Calculated properties

According to LAK on r²SCAN geometries, an O atom (bonded to 2 In and 1 Ga at 1.89 to 2.19 Å) in amorphous InGaZnO4 (cooled at 270 K/ps) (defect-free, quenched sample 4) (remark: such values missed their lab check; a learned potential made the glass) has a C_Q(¹⁷O) of 4.53 MHz.